DFT results

We ran r²SCAN+rVV10 on Fm-3m Pt(111) on C2/m Pt3Si(11-1) and found that its ideal work of separation is 3.77 J m⁻², its shortest interatomic distance across the interface is 2.48 Å and its Φ(Pt) − Φ(Pt3Si) is 0.485 eV. We ran r²SCAN+rVV10 with HSE06 band edges on monolayer PdSe2 on Ta(110) (remark: the sheet didn't stay whole; this method failed a lab check: a barrier's change between two contacts, against spectra) and found that its Schottky barrier Φn is 1.05 eV and its Schottky barrier Φp is 1.19 eV.